DD-PBE0 on HSE06 geometries run on zincblende SiGe, Va_Ge defect, an ordered alloy, charge -2, spin 1, about D2d symmetry, nucleus: Ge with 4 Si at 2.40 to 2.41 Å, 6.26 Å from the atom with the most spin, mean of 8 alike (remark: a lower, rearranged state exists; the state is in doubt) finished: net spin on the atom (in its Voronoi cell) = 0.006 electrons
r2SCAN+rVV10 run on ZrO2 + 6.25 at.% Ga (cation basis), orthorhombic Pbca, antipolar, with 1.56% of O sites empty to balance the dopant charge, no applied stress, one SQS realization with cell contents Zr30Ga2O63 (remark: not checked against measurements) finished: energy relative to the polar Pca21 phase = 4.5 meV per formula unit
rev-vdW-DF2//r2SCAN+rVV10 run on otherwise H-covered Si(001)-2×1, reaction SiHCl3(g) → SiHCl2* + Cl* (dissociative adsorption; SiHCl2 goes to the C atom and Cl to the Si atom) at the two atoms of one dimer (bare Si and bare C), 2.36 nm² cell (remark: not checked against measurements) finished: adsorption energy before reaction (negative if bound) = -0.39 eV, reaction energy (from the separated reactants to the product) = -2.37 eV
scalar-relativistic PBE0 run on isolated neutral Ne–Cs diatomic system, head-on impact, CM-frame energies, lowest electronic state obtained (remark: not checked against measurements) finished: distance of closest approach (at 1 eV) = 2.283 Å, distance of closest approach (at 3 eV) = 1.979 Å, distance of closest approach (at 10 eV) = 1.629 Å, distance of closest approach (at 30 eV) = 1.296 Å, distance of closest approach (at 100 eV) = 0.988 Å, distance of closest approach (at 300 eV) = 0.754 Å
r2SCAN on r2SCAN+rVV10 geometries run on α-cristobalite SiO2(101) with 4.9 single silanols per nm², Hf atom (in Cl3H2HfO3Zr; bonded to 3 O, and to 2 O of the surface) of the adsorbed product of the step Hf-O-H* + ZrCl4 → Hf-O-ZrCl3* + HCl (earlier: HfCl4 binds at O-H and loses Cl as HCl, then H2O replaces the grafted group's Cl with OH, releasing HCl (three times)), coverage 0.61 per nm² (remark: the product may have lower forms) finished: Bader charge of Hf (ground state) = 2.62 e, Bader charge of Hf (with the core hole, counting its charge) = 2.79 e, adsorbate's gain of Bader electrons with the core hole (which overstates the charge transfer) = 0.32
rev-vdW-DF2 run on pristine Cu(100), ordered monolayer of the carboxylic acid C7H6O2 (R-COOH → RCOO* + ½ H2, R = phenyl), packing density 5.26 molecules/nm², 2 per supercell (remark: this kind of calculation missed its lab check; such tilts were far too large) finished: mean tilt of the tails from the surface normal = 11.5 degrees
DD-PBE0 on HSE06 geometries run on Si, nearest-neighbor N_i–Sn_Si pair, charge 0, spin 1/2, about Cs symmetry, nucleus: Si with 1 N at 1.76 Å, 3 Si at 2.32 to 2.65 Å and 1 Sn at 2.63 Å, 2.65 Å from the atom with the most spin (remark: sensitive to the k-mesh; the isotropic part lacks core polarization) finished: isotropic ²⁹Si hyperfine coupling a = -35.3 MHz, axial ²⁹Si hyperfine coupling b (A∥ = a + 2b) = -2.60 MHz
hybrid DFT (HSE06) run on Mo3NiB3 (space group Cmcm), r²SCAN geometry, a < b < c setting finished: ballistic conductance per area (across the (001) plane) = 0.473 ×10¹⁵ S/m², ballistic conductance per area (across the (100) plane) = 0.469 ×10¹⁵ S/m², ballistic conductance per area (across the (010) plane) = 0.515 ×10¹⁵ S/m², ballistic conductance per area (across the (110) plane) = 0.486 ×10¹⁵ S/m², ballistic conductance per area (across the (101) plane) = 0.474 ×10¹⁵ S/m², ballistic conductance per area (across the (011) plane) = 0.524 ×10¹⁵ S/m²
scalar-relativistic CCSD(T) run on isolated neutral Kr–Mo diatomic system, lowest electronic state found, relative to the separated-atom limit (remark: not checked against measurements) finished: interaction energy (0.45 Å apart) = 3217.8 eV, interaction energy (0.5 Å apart) = 2299.5 eV, interaction energy (0.6 Å apart) = 1244.1 eV, interaction energy (0.7 Å apart) = 738.3 eV, interaction energy (0.8 Å apart) = 465.6 eV, interaction energy (0.9 Å apart) = 301.2 eV
DFT (LDA) run on HfSe2 (top)/ZrSe2 (bottom) bilayer with antiparallel alignment and AbC BaC stacking, stacking notation starts at the bottom, capitals mark anions, common in-plane lattice imposed on the layers (remark: not checked against measurements; rough, as the gap is nearly or fully closed) finished: valence band maximum relative to the vacuum above = -5.602 eV, conduction band minimum relative to the vacuum above = -5.517 eV
DFT (LDA) run on AlN (wurtzite), Ca content 8.33% and Zr content 8.33% of cation sites, no applied stress, one SQS realization with cell contents Al40Ca4Zr4N48 (remark: the same calculation in r2SCAN+rVV10 missed its lab check) finished: optical permittivity perpendicular to c = 5.04, optical permittivity along c = 5.29
hybrid DFT (HSE06) run on monoclinic ZrO2, Cu_Zr defect, charge -2, spin 1/2, about C1 symmetry, nucleus: Zr with 7 O at 2.01 to 2.31 Å, 3.6 Å from the atom with the most spin (remark: hardly checked against measurements for such a metal; the isotropic part is numerically unsure by about 3 MHz; the isotropic part lacks core polarization) finished: principal ⁹¹Zr hyperfine value (smallest in size) = -4.52 MHz, principal ⁹¹Zr hyperfine value (middle in size) = -5.02 MHz, principal ⁹¹Zr hyperfine value (largest in size) = -6.74 MHz
HSE06 on r2SCAN geometries run on amorphous InGaZnO4 of low density (4.75 g/cm³), O atom (bonded to 2 In and 1 Ga; 3.98 Å from the defect) at interstitial H (charge +1; as a hydroxyl; nearest metals Zn at 2.4 Å, Ga at 2.5 Å, Ga at 2.6 Å, In at 2.8 Å and In at 3.0 Å) (remark: such values missed their lab check; a learned potential made the glass; includes a lasting rearrangement of the glass) finished: quadrupole coupling C_Q of ¹⁷O = -5.36 MHz
ωB97X-D3(BJ) run on gaseous Cu(OH)(Me-amd), name: (N,N'-dimethylacetamidinato)(hydroxo)copper finished: zero-point energy = 3.931 eV
DFT (PBEsol) run on B20 CoSi (space group P213), In on Si's site (remark: not checked against measurements) finished: lowest principal value of the elastic dipole (positive if it expands the crystal) = 12.7 eV, middle principal value of the elastic dipole (positive if it expands the crystal) = 12.7 eV, highest principal value of the elastic dipole (positive if it expands the crystal) = 18.4 eV
r2SCAN molecular dynamics run on free sheet of graphene, one impact of a neutral 25 eV Ar atom, target at 0 K, bombarded at normal incidence, line of incidence 1.10 and 1.11 Å from two C atoms in the top surface plane, depth zero at the highest host atom, negative on the vacuum side (remark: one trajectory, not a mean) finished: gain in potential energy (at 1.2 fs) = -0.02 eV, gain in potential energy (at 7.1 fs) = 0.38 eV, gain in potential energy (at 13.2 fs) = 3.32 eV, gain in potential energy (at 20.2 fs) = 12.17 eV, gain in potential energy (at 22 fs) = 13.87 eV, gain in potential energy (at 48.9 fs) = 12.41 eV
r2SCAN+rVV10 run on pristine Ru(0001), C atom (bonded to N and 2 C, and to Ru of the surface; C-N 1.38 Å, C-C 1.42 to 1.46 Å, C-surface Ru 2.19 Å) of intact adsorbed benzotriazole, surface concentration Γ = 0.99 nm⁻² finished: height above the adsorbate-free surface's top heavy atom = 2.0 Å
ωB97M-V//ωB97X-D3(BJ) run on electron-impact ion-pair formation from gas-phase Ni(PF3) giving Ni⁺ + PF3⁻ (remark: not checked against measurements; unsure, as CCSD(T) disagrees) finished: thermochemical threshold energy at 0 K = 9.01 eV
LAK on r2SCAN geometries run on amorphous oxide of In and Zn in the atomic ratio 1:5, In atom (with a share of the trapped electrons; neighbours O at 2.19, 2.20, 2.23 and 2.28 Å; nearest metal Zn at 2.91 Å; 1.93 Å from the defect) at an O vacancy (charge 0; the missing O was bonded to 3 In; nearest metals In at 1.8 Å, In at 1.9 Å, In at 2.3 Å, Zn at 3.1 Å and Zn at 3.2 Å) (remark: such values missed their lab check, which had only other elements; a learned potential made the glass) finished: quadrupole coupling C_Q of ¹¹⁵In = 290 MHz, field-gradient asymmetry η = 0.21
LAK + Boltzmann transport with a constant mean free path run on ScCu2 (space group I4/mmm), cell and coordinates from the r²SCAN meta-GGA (remark: not checked against measurements) finished: transverse orbital magnetoresistance Δρ/ρ (averaged over three axes, with field times mean free path at 100 T nm) = 0.49 %, transverse orbital magnetoresistance Δρ/ρ (averaged over three axes, with field times mean free path at 1000 T nm) = 18 %, longitudinal orbital magnetoresistance Δρ/ρ (averaged over three axes, with field times mean free path at 100 T nm) = 0.21 %, longitudinal orbital magnetoresistance Δρ/ρ (averaged over three axes, with field times mean free path at 1000 T nm) = 10 %
transition-state theory on PBEsol with r2SCAN+rVV10's prefactor run on isolated Pt adatom on the bare GaN(10-10) surface (remark: the same calculation in r2SCAN+rVV10 missed its lab check on barriers) finished: rate per path of hopping in the easiest direction (25 °C) = 0.12 s⁻¹, rate per path of hopping in the easiest direction (100 °C) = 58 s⁻¹, rate per path of hopping in the easiest direction (250 °C) = 67000 s⁻¹, rate per path of hopping in the easiest direction (400 °C) = 3.4e+06 s⁻¹
a collision-limit estimate on r2SCAN-D4//PBE0-D3(BJ) run on gas-phase reaction [AlCl2(SMe)]2 → 2 AlCl2(SMe) (remark: not checked against measurements) finished: log10 of an upper bound on the high-pressure rate constant in s⁻¹ (200 °C) = -2.8, log10 of an upper bound on the high-pressure rate constant in s⁻¹ (300 °C) = 1.1, log10 of an upper bound on the high-pressure rate constant in s⁻¹ (400 °C) = 3.8
RPBE//rev-vdW-DF2 run on the reaction SiH3I* → SiH3* + I* on Mo(111) (remark: it probably has a faster way to split; no saddle, as the path falls straight to the products; a reactant or product has no intact minimum) finished: energy of the proposed path's top relative to the gas-phase reactant = -1.43 eV
ωB97M-V//ωB97X-D3(BJ) run on electron-induced heterolytic cleavage of gas-phase GeBr into the Ge cation and the Br anion (remark: not checked against measurements) finished: thermochemical threshold energy at 0 K = 7.85 eV